Simulation summary

compound	system	functional	remark	harmonic vibrational wavenumber ν̃ [1/cm]
α-cristobalite SiO2(101) with a single-silanol density of 4.9 nm⁻²	band of the Hf-O stretch of OH bonded to Ga and Hf (mixed with the skeletal bend at Ga bonded to two C and two O; one mode per cell) at the reacting site after the step Hf-O-H* + GaMe3 → Hf-O-GaMe2* + CH4 (earlier: HfCl4 binds at O-H and loses Cl as HCl, then H2O replaces the grafted group's Cl with OH, releasing HCl (three times)), 1.6 nm² cell	rev-vdW-DF2	such values missed their lab check in r2SCAN+rVV10; the product may have lower forms	535